First-principles data

Within RPBE//r2SCAN+rVV10, a neutral Ga atom on Si's site in clean Si(001)-2×1, strained by −3.0% in its plane (2.22 nm² cell) (remark: r2SCAN+rVV10 missed its lab check; may include the trapping of the dopant's carrier) is found to have a segregation energy from the ninth atomic layer to the sixth atomic layer (negative if favourable) of -0.03 eV. A neutral C atom on Si's site in clean Si(001)-2×1, strained by +3.0% in its plane (2.51 nm² cell) was studied in HSE06-D3(BJ)//r2SCAN+rVV10 (remark: r2SCAN+rVV10 missed its lab check; a bare dimer is flat rather than buckled in some state; its electronic state is in doubt; on this stretched face a flat dimer may be lower), where its segregation energy from the ninth atomic layer to the sixth atomic layer (negative if favourable) equals -0.05 eV. Within HSE06-D3(BJ)//r2SCAN+rVV10, a neutral In atom on Si's site in H-saturated Si(001)-(2×1) surface (2.36 nm² supercell) (remark: r2SCAN+rVV10 missed its lab check; its electronic state is in doubt) is found to have a segregation energy from the ninth atomic layer to the sixth atomic layer (negative if favourable) of -0.02 eV and a segregation energy from the ninth atomic layer to the top atomic layer, with that site's H gone to the gas as ½ H2 (negative if favourable) of -0.74 eV.